Calculated properties

Bi$_2$RbCsO$_5$ [P1] / AM05 (remark: doubtful: the cell and its end members may not have kept one structure) / alloy formation enthalpy from the P1 parent compounds Cs$_2$Bi$_2$O$_5$ and Rb$_2$Bi$_2$O$_5$ 3.828 meV per atom